orthorhombic Mg2(BO3)F in Pnma, Si incorporated on the B sublattice
functional: r2SCAN with HSE06 band edges
donor level (+/0) above Ev: 3.53 eV
donor level (+/0) below Ec: 3.01 eV
acceptor level (0/-) above Ev: 4.04 eV
acceptor level (0/-) below Ec: 2.50 eV

Cu2Al2Se3S in C2, Al vacancy
functional: HSE06 hybrid DFT
double acceptor level (-/2-) above Ev: 0.96 eV
double acceptor level (-/2-) below Ec: 1.50 eV
triple acceptor level (2-/3-) above Ev: 1.40 eV
triple acceptor level (2-/3-) below Ec: 1.06 eV

tetragonal GeO2, Ga incorporated on the Ge sublattice neighboring an O vacancy
functional: PBE0
transition level (+/-) above Ev: 3.39 eV

Be2Ge2AsP3 in C2, Li on Be's site
functional: DD-RSH-CAM
acceptor level (0/-) above Ev: 0.04 eV
acceptor level (0/-) below Ec: 1.49 eV

rhombohedral ordered Sr0.5Ca0.5F2 in R-3m, F vacancy, site 6c at 0 0 0.13
functional: HSE06 hybrid DFT
donor level (+/0) above Ev: 7.67 eV
donor level (+/0) below Ec: 1.36 eV
acceptor level (0/-) above Ev: 8.51 eV
acceptor level (0/-) below Ec: 0.53 eV

triclinic Na2HfSi2O7 in P-1, N incorporated on the O sublattice, site 2i at 0.22 0.61 0.83
functional: HSE06 hybrid DFT
remark: further charges may be stable
acceptor level (0/-) above Ev: 2.31 eV
acceptor level (0/-) below Ec: 4.16 eV

As2Se3 in C2/m, interstitial H
functional: r2SCAN+rVV10 with HSE06 band edges
transition level (+/-) above Ev: 0.70 eV
transition level (+/-) below Ec: 0.35 eV

rock-salt MgO, interstitial Co
functional: r2SCAN with HSE06 band edges
remark: further charges may be stable
acceptor level (0/-) above Ev: 6.26 eV
acceptor level (0/-) below Ec: 0.28 eV

zinc-blende AlN, Mg incorporated on the Al sublattice
functional: DD-RSH-CAM
remark: further charges may be stable
acceptor level (0/-) above Ev: 1.58 eV
acceptor level (0/-) below Ec: 3.98 eV
observed: AlN (P63mc): defect level above the valence band = 510 meV (for Mg, acceptor, approximate value, optical and electrical measurements); AlN (phase not stated): defect level above the valence band = 0.5 eV (for Mg, 10 K, acceptor, approximate, photoluminescence)

wolframite-type InVO4, N incorporated on the O sublattice, site 4g at 0.25 0.12 0.61
functional: HSE06 hybrid DFT
triple donor level (3+/2+) above Ev: 0.86 eV
triple donor level (3+/2+) below Ec: 2.18 eV
double donor level (2+/+) above Ev: 1.70 eV
double donor level (2+/+) below Ec: 1.34 eV
transition level (+/-) above Ev: 1.84 eV
transition level (+/-) below Ec: 1.20 eV

hexagonal CdTe in P6422, native Te interstitial
functional: r2SCAN+rVV10 with HSE06 band edges
transition level (2+/0) above Ev: 0.09 eV
transition level (2+/0) below Ec: 0.83 eV

trigonal ordered MoSe1.5S0.5 in P3m1, antisite S on the Mo sublattice, site 1a at 0 0 0
functional: HSE06 hybrid DFT
remark: further charges may be stable
acceptor level (0/-) above Ev: 0.75 eV
acceptor level (0/-) below Ec: 0.47 eV